Simulation summary

Compound & Space group & Theory & Result & expt. \\
\hline
TlCrS2 & R-3m & DFT-PBE & net magnetization 0.8 μ_B/atom & TlCrS2 (phase not stated): saturation moment per atom 0.497 μB (powder, 3 K) \\
ScIr3 & P4/mmm & DFT-r2SCAN & E$_{form}$ -0.6 eV atom⁻¹ & - \\